DFT results

KNiFeF6 in P312, trigonal by hybrid DFT (HSE06) -> calculated minimum direct band gap 4.81 eV